## BaIrS₆Sr₃ (R3̄c, No. 167)
r2SCAN results
reflectivity at 589 nm: 21.86 %
refractive index n (λ = 589 nm): 2.748
extinction coefficient at 589 nm: 0.140
refractive index n (λ = 193 nm): 2.130
extinction coefficient at 193 nm: 1.303

## CdS₄Te₂Zn₅ (P3m1, No. 156), neutral point defect Te_Zn (site 4 of 5), 36-atom simulation cell, with respect to the elemental phases
r2SCAN results
E_form: 3.2 eV

## ordered W₀.₂₅Mo₀.₇₅Se₂ (Imm2, No. 44)
CAM-B3LYP results
computed largest gap near E_F: 3.494 eV
computed energy separation between the highest filled and lowest empty states: 3.494 eV

## CoFePt₂(100) (I4/mmm, No. 139), 5.7-Å-thick slab
HSE06 results
work function Φ: 4.8 eV

## GePt₂ (P31m, No. 157), point defect Nb_Pt (11-fold site), substitution level 1/18
MACE-MPA-0 (machine-learned potential) results
substitution energy: -0.3 eV

## AlGa₂Sb₃ (Pmm2, No. 25), neutral point defect Ga_Sb (site 1 of 4), 24-atom simulation cell, with respect to the elemental phases
SevenNet-l3i5+D3(BJ) (machine-learned potential) results
E_form: 0.8 eV

## I₃Li₂Tl (P4̄m2, No. 115)
r²SCAN+rVV10 results
volume per atom: 34 Å³ per atom

## Ge₂NbSc₂Ti(001) (P4̄m2, No. 115), 14.6-Å-thick slab
r2SCAN results
density of states within about 0.2 eV of the Fermi energy: 0.583 states/eV per atom

## Ir₅Ru₉ (P3m1, No. 156), point defect Cu_Ir (site 2 of 5), dopant: Cu, 20%
PBEsol results
density of states within about 0.4 eV of the Fermi energy: 0.847 states/eV per atom

## copper indium telluride (Pmn2₁, No. 31), point defect Mg_Cu, substitution level 1/8
PBEsol results
remark: doubtful
substitution energy: -0.8 eV

## As3Se2 (R-3m), Pb substituting for As (3-fold site), 1 in 21
LDA results
density of states within about 0.4 eV of the Fermi energy: 0.299 states/eV per atom

## VNi3 (Pmmn), (001) surface, 8.7 Å film
SOGGA results
surface formation energy: 2.8 J/m2

## AuPSr(112̄0) (P6̄m2, No. 187), 6.4-Å-thick slab
LDA results
remark: doubtful: it includes the strain energy of another functional's geometry
surface formation energy: 1.2 J/m2

## C₂Hf₃S₂Sc(112̄0) (P3m1, No. 156), 5.0-Å-thick slab
r2SCAN results
computed bandgap energy: 0.0 eV

## NiAg7 (Fm-3m), Cd substituting for Ag (next to 12 Ag), 1 in 28
HISS results
density of states within about 0.4 eV of the Fermi energy: 0.237 states/eV per atom

## CPd₂V₂ (R3̄m, No. 166)
r2SCAN results
density of states within about 0.2 eV of the Fermi energy: 0.975 states/eV per atom